Calculated properties

* MgScAlO4 [Imma]: DFT-LDA (remark: doubtful: it includes the strain energy of another functional's geometry) energy of mixing from MgAl2O4 and MgSc2O4 in the Fd-3m structure 47.93 meV/atom
* Mg2Sc3AlO8 (magnesium scandium aluminum oxide) [R-3m]: OFR2 energy of mixing from MgAl2O4 and MgSc2O4 in the Fd-3m structure 37.78 meV/atom